DFT results

rev-vdW-DF2 run on ordered Ta0.5Nb0.5WSe4 (space group Pmm2) finished: largest Ta–ligand distance in the first coordination shell = 2.592 Å
MACE-MPA-0 (machine-learned potential) run on CsPt2S3 (space group R-3m) finished: formation enthalpy = -0.71 eV/atom
PET-OMat-S (machine-learned potential) run on Bi1 Cd4 O4 Y1 (space group P4/mmm) finished: mean atomic volume = 19.1 A^3/atom
rev-vdW-DF2 run on ordered W0.5Mo0.5S2 (space group Pm), +1.5% (001) biaxial strain finished: me* = 0.57 m0